Crystal; Case; Functional; Spin-up minus spin-down electron count in the atom's Voronoi cell [electrons]
c-Si; V_Si-Liᵢ associate, charge +1, spin 1, about Cs symmetry, nucleus: Si with 4 Si at 2.36 to 2.38 Å, 6.86 Å from the atom with the most spin; r²SCAN on HSE06 geometries; 0.034